Simulation summary

r²SCAN run on LiMo3O6 (P6322) finished: formation energy = -2.03 eV per atom
r²SCAN run on strontianite (SrCO3) (Pnma) finished: formation energy = -2.46 eV per atom [measured: formation enthalpy = -1220.1 kJ/mol (298 K)]
GGA-PBEsol run on CuAsP (P21/c) finished: formation energy = -0.04 eV per atom
r2SCAN+rVV10 run on CdMg3Sb8 (C222) finished: formation energy = -0.19 eV per atom
r²SCAN run on CuLiS4SiSr (P1) finished: formation energy = -1.29 eV per atom
r2SCAN+rVV10 run on Tl3PbZrTe4I (C2/c) finished: formation energy = -0.62 eV per atom
r²SCAN run on GeSiTc8 (Amm2) finished: formation energy = -0.08 eV per atom
r²SCAN run on B3Cr5 (I4/mcm) finished: formation energy = -0.28 eV per atom [measured: formation enthalpy = -248.9 kJ/mol (tetragonal, 298 K)]
r²SCAN run on GeIY (P-3m1) finished: formation energy = -1.11 eV per atom
r2SCAN+rVV10 run on SrB2O4 (P63/mcm) finished: formation energy = -2.78 eV per atom
r2SCANh run on Au2LuS4Sc (Pmc21) finished: formation energy = -1.44 eV per atom
r²SCAN run on Cu2ZnSiTe3S (Cm) finished: formation energy = -0.31 eV per atom
r²SCAN run on TiW7 (P4/mmm) finished: formation energy = -0.07 eV per atom
r2SCAN+rVV10 run on BaSr2PbTe4 (Pmmm) finished: formation energy = -1.65 eV per atom
HSE run on Nb3O6Y (P-62m) finished: formation energy = -2.87 eV per atom
r²SCAN run on C4Ti4V (C2/m) finished: formation energy = -0.88 eV per atom
HSE06+D3 run on B2H3NO3 (P21) finished: formation energy = -1.52 eV per atom
r²SCAN run on HfO6Si2 (C2/c) finished: formation energy = -3.26 eV per atom
r²SCAN run on Pd7Ga2O10 (Imm2), no spin finished: formation energy = -0.94 eV per atom
r2SCAN+rVV10 run on Al3P3Si10 (Pmm2) finished: formation energy = -0.23 eV per atom
r2SCAN+rVV10 run on In2Ga2SnTe4 (C2) finished: formation energy = -0.34 eV per atom
r²SCAN run on ClISn (P3m1) finished: formation energy = -0.80 eV per atom
HSE run on chalcopyrite AlCuSe2 finished: formation energy = -0.81 eV per atom
r2SCAN+rVV10 run on Br3OTa (P21/m) finished: formation energy = -1.60 eV per atom
rev-vdW-DF2 run on BF7S (Pnma) finished: formation energy = -2.26 eV per atom [measured: BF7S (phase not stated): formation enthalpy = -2025 kJ/mol (298 K)]
r²SCAN run on C3Mg4N13Zr12 (R-3m) finished: formation energy = -1.65 eV per atom
r²SCAN run on CNTaW (Pmm2) finished: formation energy = -0.73 eV per atom
r²SCAN run on NaSrCaGeN3 (C2/m) finished: formation energy = -0.71 eV per atom
r²SCAN run on Ti2NbFe2NiAs3 (I-4m2) finished: formation energy = -0.66 eV per atom
r²SCAN run on Fe3Mn5Si16 (Cm) finished: formation energy = -0.24 eV per atom
r2SCAN+U run on O4TiW (Cmmm) finished: formation energy = -2.62 eV per atom
r²SCAN run on Mg2O9Ta2V2 (P-3c1) finished: formation energy = -2.90 eV per atom